DFT results

Within WC, B2 LuAu (Pm-3m, No. 221) (+3% (001) biaxial strain, out-of-plane dimension fixed) is found to have a density of states within about 0.2 eV of the Fermi energy of 0.499 states/eV per atom, a ⟨v_F⟩ of 7.028 10⁵ m/s and a half-trace of the in-plane stress tensor (compression negative) of 5.887 GPa.
Within SCAN, PbLaV2O5 (P4/mmm, No. 123) is found to have a density of states within about 0.2 eV of the Fermi energy of 0.508 states/eV per atom, a spin polarization near the Fermi level of 78.16 % and a maximum spin magnetic moment on a single atom of 1.528 μB.
Within RPBE, Pd2GeSi (P2_1/m, No. 11) (uniaxially strained by +0.75% along [010]) is found to have a density of states within about 0.2 eV of the Fermi energy of 0.279 states/eV per atom.
Pt2PdNiGe4 (Pm, No. 6) was studied in PBE, where its density of states within about 0.2 eV of the Fermi energy equals 0.308 states/eV per atom.
Within LDA, Sc3W3Bi2 (Amm2, No. 38) (at 2 GPa) is found to have a density of states within about 0.2 eV of the Fermi energy of 0.869 states/eV per atom.
NbWO4 (Cmmm, No. 65) (+3.6% biaxial strain parallel to (001)) was studied in PBEsol, where its density of states within about 0.2 eV of the Fermi energy equals 0.493 states/eV per atom, its strain-induced change in total energy equals 48.56 meV/atom and its half-trace of the in-plane stress tensor (compression negative) equals 18.64 GPa.
Within PBE, HfTaO4 (R-3m) is found to have a density of states within about 0.2 eV of the Fermi energy of 0.879 states/eV per atom.
Within revPBE, Al2Ru (P-3m1, No. 164) (at the lattice parameters of Al2Cu) is found to have a density of states within about 0.2 eV of the Fermi energy of 0.641 states/eV per atom.
HfTaC2 (R-3m) was studied in PBEsol, where its density of states within about 0.2 eV of the Fermi energy equals 0.289 states/eV per atom and its ⟨v_F⟩ equals 7.316 10⁵ m/s.
PtCoNi6 (P4/mmm, No. 123) was studied in PBEsol, where its density of states within about 0.2 eV of the Fermi energy equals 1.460 states/eV per atom, its spin polarization near the Fermi level equals -71.31 % and its maximum spin magnetic moment on a single atom equals 1.768 μB.
Within PBEsol, Te (Pm-3m) is found to have a density of states within about 0.2 eV of the Fermi energy of 0.573 states/eV per atom.
NiCo2Al3 (P-3m1) was studied in WC, where its density of states within about 0.2 eV of the Fermi energy equals 0.546 states/eV per atom, its spin polarization near the Fermi level equals 8.06 % and its maximum spin magnetic moment on a single atom equals 0.430 μB.
Within PBE+SOC, Si3C2Ge (P3m1, No. 156) is found to have a density of states within about 0.2 eV of the Fermi energy of 0.255 states/eV per atom.
CoRhAs (P-62m, No. 189) (at 4 GPa) was studied in r2SCAN, where its density of states within about 0.2 eV of the Fermi energy equals 0.594 states/eV per atom, its spin polarization near the Fermi level equals -57.25 % and its maximum spin magnetic moment on a single atom equals 1.467 μB.
Sn2Si5Ge (P3m1, No. 156) was studied in revTPSS, where its density of states within about 0.2 eV of the Fermi energy equals 0.069 states/eV per atom.
HfTiGe2Si2 (F222, No. 22) (+2.4% biaxial strain parallel to (001)) was studied in PBEsol, where its density of states within about 0.2 eV of the Fermi energy equals 0.346 states/eV per atom, its strain-induced change in total energy equals 14.13 meV/atom and its half-trace of the in-plane stress tensor (compression negative) equals 5.721 GPa.
Within optB88-vdW, AuCu3-type LuGa3 (uniaxial [111] strain of +4.5%, laterally clamped) is found to have a density of states within about 0.2 eV of the Fermi energy of 0.382 states/eV per atom, a ⟨v_F⟩ of 7.751 10⁵ m/s, a strain-induced change in total energy of 13.51 meV/atom and a stress along the uniaxial loading direction (positive for tension) of 4.395 GPa.
Sn2CdSeTe2 (P3m1) was studied in PBE (remark: doubtful), where its density of states within about 0.2 eV of the Fermi energy equals 0.063 states/eV per atom.
AlNbRu6 (P4/mmm) (+3.6% biaxial strain in the (001) plane, other dimensions held) was studied in LAK, where its density of states within about 0.2 eV of the Fermi energy equals 1.392 states/eV per atom.
Within PBEsol, Ti4Ru2CN (P-3m1, No. 164) is found to have a density of states within about 0.2 eV of the Fermi energy of 0.525 states/eV per atom.
Ag2KVF6 (Fm-3m, No. 225) was studied in RPBE, where its density of states within about 0.2 eV of the Fermi energy equals 0.807 states/eV per atom, its spin polarization near the Fermi level equals 91.33 % and its maximum spin magnetic moment on a single atom equals 1.496 μB.
A 2D form of Ta4WS10 was studied in PBE, where its density of states within about 0.2 eV of the Fermi energy equals 0.513 states/eV per atom.
TiTaNbN3 (Imm2, No. 44) (+3.6% shear deformation between [010] and [100]) was studied in PBE, where its density of states within about 0.2 eV of the Fermi energy equals 0.423 states/eV per atom.
MnZnTe2 (R-3m) (+2.4% uniaxial strain along [0001]) was studied in WC, where its density of states within about 0.2 eV of the Fermi energy equals 0.495 states/eV per atom, its ⟨v_F⟩ equals 4.932 10⁵ m/s, its spin polarization near the Fermi level equals -2.25 % and its maximum spin magnetic moment on a single atom equals 3.431 μB.
Within LDA, PtPdNi2Si4 (Pm, No. 6) (-0.8% biaxial strain parallel to (001)) is found to have a density of states within about 0.2 eV of the Fermi energy of 0.255 states/eV per atom, a strain-induced change in total energy of 1.605 meV/atom and a half-trace of the in-plane stress tensor (compression negative) of -2.519 GPa.
Within PBEsol, InBPAs (P3m1, No. 156) is found to have a density of states within about 0.2 eV of the Fermi energy of 0.083 states/eV per atom.
Within r2SCAN, NiAgGa2 (Amm2) is found to have a density of states within about 0.2 eV of the Fermi energy of 0.401 states/eV per atom and a ⟨v_F⟩ of 7.203 10⁵ m/s.
Within WC, tulameenite (FePt2Cu) (remark: not the ground state) is found to have a density of states within about 0.2 eV of the Fermi energy of 0.751 states/eV per atom, a ⟨v_F⟩ of 3.671 10⁵ m/s, a spin polarization near the Fermi level of -58.33 % and a maximum spin magnetic moment on a single atom of 3.156 μB.
Within PBEsol, WZr3Si2Ge2 (Pm, No. 6) is found to have a density of states within about 0.2 eV of the Fermi energy of 0.539 states/eV per atom.
Within r²SCAN+rVV10, CoNi2Si6 (Immm) is found to have a density of states within about 0.2 eV of the Fermi energy of 0.126 states/eV per atom.
BaFe2PAs (I4mm, No. 107) was studied in MS2, where its density of states within about 0.2 eV of the Fermi energy equals 0.568 states/eV per atom.
Within PBE, InGa2N2As (P3m1, No. 156) is found to have a density of states within about 0.2 eV of the Fermi energy of 0.089 states/eV per atom.